Calculations on ThTe2Cl2 (C2/m, No. 12) with r2SCAN+rVV10 yield an electric field gradient (EFG) Vzz at thorium nuclei of -6.37 ×10²¹ V/m², an asymmetry parameter of the electric field gradient at Th of 0.35, a Th NQCC (absolute value) of 479 MHz, a highest zero-field quadrupole resonance frequency of the Th nuclei of 140 MHz, an electric field gradient (EFG) Vzz at chlorine nuclei of 4.48 ×10²¹ V/m² and an asymmetry parameter of the electric field gradient at Cl of 0.80.
With r2SCAN, we obtain for ordered Ba0.5Sr0.5CO3 (C2/c, No. 15) an electric field gradient (EFG) Vzz at barium nuclei of -2.84 ×10²¹ V/m², an asymmetry parameter of the electric field gradient at Ba of 0.94, a Ba NQCC (absolute value) of 16.2 MHz, a highest zero-field quadrupole resonance frequency of the Ba nuclei of 9.23 MHz, an electric field gradient (EFG) Vzz at strontium nuclei of -2.08 ×10²¹ V/m² and an asymmetry parameter of the electric field gradient at Sr of 0.26.
With r2SCAN, we obtain for Cu2MnGe (P4/mmm) an electric field gradient (EFG) Vzz at copper nuclei of -2.42 ×10²¹ V/m², an asymmetry parameter of the electric field gradient at Cu of 0.20, a Cu NQCC (absolute value) of 12.9 MHz, a highest zero-field quadrupole resonance frequency of the Cu nuclei of 6.48 MHz, an electric field gradient (EFG) Vzz at manganese nuclei of -1.87 ×10²¹ V/m² and an asymmetry parameter of the electric field gradient at Mn of 0.00.
With r2SCAN, we obtain for SrAg2Al2 (P4/nmm, No. 129) an electric field gradient (EFG) Vzz at strontium nuclei of 1.49 ×10²¹ V/m², an asymmetry parameter of the electric field gradient at Sr of 0.00, a Sr NQCC (absolute value) of 11.0 MHz and a highest zero-field quadrupole resonance frequency of the Sr nuclei of 1.83 MHz.
With r2SCAN, we obtain for Ni6SnSb (Pmm2) an electric field gradient (EFG) Vzz at tin nuclei of -0.48 ×10²¹ V/m², an asymmetry parameter of the electric field gradient at Sn of 0.99, an electric field gradient (EFG) Vzz at antimony nuclei of 1.71 ×10²¹ V/m², an asymmetry parameter of the electric field gradient at Sb of 0.12, a Sb NQCC (absolute value) of 22.4 MHz and a highest zero-field quadrupole resonance frequency of the Sb nuclei of 6.71 MHz.
With r2SCAN+rVV10, we obtain for C16H15ClN2OS (P-1) an electric field gradient (EFG) Vzz at oxygen nuclei of -15.4 ×10²¹ V/m², an asymmetry parameter of the electric field gradient at O of 0.07, an O NQCC (absolute value) of 9.52 MHz, a highest zero-field quadrupole resonance frequency of the O nuclei of 2.85 MHz, an electric field gradient (EFG) Vzz at sulfur nuclei of 20.4 ×10²¹ V/m² and an asymmetry parameter of the electric field gradient at S of 0.76.
Calculations on Ru3AlSi2 (P4/mmm) with r2SCAN yield an electric field gradient (EFG) Vzz at aluminum nuclei of 0.58 ×10²¹ V/m², an asymmetry parameter of the electric field gradient at Al of 0.00, an Al NQCC (absolute value) of 2.07 MHz, a highest zero-field quadrupole resonance frequency of the Al nuclei of 0.621 MHz, an electric field gradient (EFG) Vzz at silicon nuclei of -0.28 ×10²¹ V/m² and an asymmetry parameter of the electric field gradient at Si of 0.00.
With r2SCAN+U, we obtain for CeOCl (P4/nmm, No. 129) an electric field gradient (EFG) Vzz at oxygen nuclei of -0.29 ×10²¹ V/m², an asymmetry parameter of the electric field gradient at O of 0.10, an O NQCC (absolute value) of 0.182 MHz, a highest zero-field quadrupole resonance frequency of the O nuclei of 0.054 MHz, an electric field gradient (EFG) Vzz at chlorine nuclei of -0.72 ×10²¹ V/m² and an asymmetry parameter of the electric field gradient at Cl of 0.56.
With r2SCAN+rVV10, we obtain for CsTlGeTe3 (P-1, No. 2) an electric field gradient (EFG) Vzz at germanium nuclei of 4.81 ×10²¹ V/m², an asymmetry parameter of the electric field gradient at Ge of 0.82, a Ge NQCC (absolute value) of 22.8 MHz and a highest zero-field quadrupole resonance frequency of the Ge nuclei of 3.58 MHz.
With r2SCAN, we obtain for AgZn3 (P-6m2, No. 187) an electric field gradient (EFG) Vzz at silver nuclei of 3.24 ×10²¹ V/m² and an asymmetry parameter of the electric field gradient at Ag of 0.00.
With r2SCAN+rVV10, we obtain for C14H18Br4GeN2 (C2/m, No. 12) an electric field gradient (EFG) Vzz at nitrogen nuclei of -3.08 ×10²¹ V/m², an asymmetry parameter of the electric field gradient at N of 0.17, a N NQCC (absolute value) of 1.52 MHz, a highest zero-field quadrupole resonance frequency of the N nuclei of 1.21 MHz, an electric field gradient (EFG) Vzz at germanium nuclei of 2.23 ×10²¹ V/m² and an asymmetry parameter of the electric field gradient at Ge of 0.35.
Calculations on NaFeTiS3 (P21/m, No. 11) with r2SCAN yield an electric field gradient (EFG) Vzz at titanium nuclei of 0.97 ×10²¹ V/m², an asymmetry parameter of the electric field gradient at Ti of 0.21, a Ti NQCC (absolute value) of 5.80 MHz and a highest zero-field quadrupole resonance frequency of the Ti nuclei of 1.24 MHz.
Calculations on Cs3Ag2NiCl9 (P-3m1, No. 164) with r2SCAN+U+rVV10 yield an electric field gradient (EFG) Vzz at silver nuclei of -0.20 ×10²¹ V/m², an asymmetry parameter of the electric field gradient at Ag of 0.00, an electric field gradient (EFG) Vzz at nickel nuclei of -0.10 ×10²¹ V/m², an asymmetry parameter of the electric field gradient at Ni of 0.00, a Ni NQCC (absolute value) of 0.384 MHz and a highest zero-field quadrupole resonance frequency of the Ni nuclei of 0.192 MHz.
With r2SCAN+rVV10, we obtain for BaTeS2 (Imm2, No. 44) an electric field gradient (EFG) Vzz at barium nuclei of 10.9 ×10²¹ V/m², an asymmetry parameter of the electric field gradient at Ba of 0.49, a Ba NQCC (absolute value) of 62.4 MHz, a highest zero-field quadrupole resonance frequency of the Ba nuclei of 32.4 MHz, an electric field gradient (EFG) Vzz at tellurium nuclei of -91.3 ×10²¹ V/m² and an asymmetry parameter of the electric field gradient at Te of 0.39.
Calculations on Ba2Pd3In6 (P-62m, No. 189) with r2SCAN yield an electric field gradient (EFG) Vzz at barium nuclei of 0.50 ×10²¹ V/m², an asymmetry parameter of the electric field gradient at Ba of 0.00, a Ba NQCC (absolute value) of 2.83 MHz, a highest zero-field quadrupole resonance frequency of the Ba nuclei of 1.41 MHz, an electric field gradient (EFG) Vzz at palladium nuclei of 6.78 ×10²¹ V/m² and an asymmetry parameter of the electric field gradient at Pd of 0.01.
Calculations on TiMoNi14 (P4/mmm, No. 123) with r2SCAN yield an electric field gradient (EFG) Vzz at titanium nuclei of -0.52 ×10²¹ V/m², an asymmetry parameter of the electric field gradient at Ti of 0.00, a Ti NQCC (absolute value) of 3.12 MHz, a highest zero-field quadrupole resonance frequency of the Ti nuclei of 0.668 MHz, an electric field gradient (EFG) Vzz at molybdenum nuclei of 1.31 ×10²¹ V/m² and an asymmetry parameter of the electric field gradient at Mo of 0.00.